DFT results

gaseous ReI4, name: rhenium tetraiodide / CCSD(T)//ωB97X-D3(BJ) (remark: not checked against measurements) / vertical ionization energy: 7.49 eV / adiabatic ionization energy: 7.35 eV / adiabatic electron affinity: 3.43 eV
gaseous SiH2(NMe2)2, name: bis(dimethylamino)silane / r²SCAN-D4//ωB97X-D3(BJ) (remark: not checked against measurements) / vertical ionization energy: 7.65 eV / adiabatic ionization energy: 7.18 eV